Computed values

[r2SCAN on HSE06 geometries] 2H-AlN, (Mg_Al + Ca_Al) complex, charge 0, spin 1, about Cs symmetry, nucleus: N with 2 Al at 1.87 Å, 1 Mg at 2.06 Å and 1 Ca at 2.25 Å, 3.77 Å from the atom with the most spin (remark: the ground state is unsure): ¹⁴N quadrupole coupling constant e²qQ/h = 5.17 MHz, local spin population from Voronoi analysis = 0.693 electrons
[r2SCAN on HSE06 geometries] beta-N4Si3, Ir_i center, charge +2, spin 1/2, about Ci symmetry, nucleus: N with 3 Si at 1.78 to 1.80 Å and 1 Ir at 2.26 Å, 2.26 Å from the atom with the most spin, mean of 2 alike: ¹⁴N quadrupole coupling constant e²qQ/h = 0.85 MHz, local spin population from Voronoi analysis = 0.001 electrons
[r2SCAN on HSE06 geometries] wurtzite GaN, (Zn_Ga + Mn_Ga) complex, charge +1, spin 1, about Cs symmetry, nucleus: N with 1 Mn at 1.75 Å, 2 Ga at 2.02 Å and 1 Zn at 2.18 Å, 1.75 Å from the atom with the most spin: ¹⁴N quadrupole coupling constant e²qQ/h = 0.95 MHz, local spin population from Voronoi analysis = -0.006 electrons
[r2SCAN on HSE06 geometries] A-La2O3, (N_O + F_O) complex, charge -1, spin 1/2, on the O site with 6 La at a mean 2.73 Å and the O site with 4 La at a mean 2.39 Å, about Cs symmetry, nucleus: N with 4 La at 2.30 to 2.40 Å, part of the defect, 4.63 Å from the atom with the most spin (remark: this charge is never the stable one; the defect's images may have set the spin's place): ¹⁴N quadrupole coupling constant e²qQ/h = 0.82 MHz, local spin population from Voronoi analysis = 0.056 electrons
[DD-PBE0 on HSE06 geometries] BN in F-43m, B_N center, charge +1, spin 1/2, about Cs symmetry, nucleus: N with 4 B at 1.52 to 1.58 Å, 2.64 Å from the atom with the most spin, mean of 2 alike (remark: the ground state is unsure; the sign means little, as η is near 1): ¹⁴N quadrupole coupling constant e²qQ/h = 0.26 MHz
[PBEsol on HSE06 geometries] sinoite (N2OSi2), vanadium atom occupying a Si lattice site, charge -1, spin 1, about C1 symmetry, nucleus: N with 2 Si at 1.67 Å and 1 V at 1.95 Å, 1.95 Å from the atom with the most spin (remark: the sign means little, as η is near 1): ¹⁴N quadrupole coupling constant e²qQ/h = -1.13 MHz
[r2SCAN on HSE06 geometries] bixbyite In2O3 in Ia-3, N on O's site, charge +2, spin 1/2, about C1 symmetry, nucleus: N with 1 O at 1.39 Å and 3 In at 2.29 to 2.32 Å, part of the defect and with the most spin: ¹⁴N quadrupole coupling constant e²qQ/h = -6.44 MHz, local spin population from Voronoi analysis = 0.633 electrons